Simulation summary

At the r2SCAN level, a silicon vacancy near the interface between SiO2 and Si0.75Ge0.25(001) strained to the Si lattice (located in Si0.75Ge0.25, interface 1 at a distance of 3.5 Å) (remark: one site in one model; shallow levels aren't counted; a nearby site is lower; a lower state of another sort isn't counted; includes a wider rearrangement of the stack) shows a q(E_F = E_VBM), Si0.75Ge0.25 of 0.00 e and a q(E_F = E_CBM), Si0.75Ge0.25 of -2 e.